DFT results

1. anatase-phase TiO$_2$ with 1 Ti replaced by B and 1 O replaced by F in a cell of 16 formula units, lowest in energy of the arrangements tried, cell shape and volume relaxed, space group P1: r2SCAN+rVV10 (remark: not checked against measurements) shortest lattice constant 3.780 Å, middle lattice constant 3.787 Å, longest lattice constant 9.450 Å, volume per formula unit 33.81 Å³, largest displacement from an ideal site 1.11 Å
2. defect pyrochlore RbNbO$_3$, stress-free, space group Cc: r2SCAN+rVV10 (remark: not checked against measurements; the defect-pyrochlore cell's phonons weren't tested) shortest lattice constant 10.690 Å, middle lattice constant 10.704 Å, longest lattice constant 10.727 Å, volume per formula unit 76.71 Å³, largest displacement from an ideal site 0.14 Å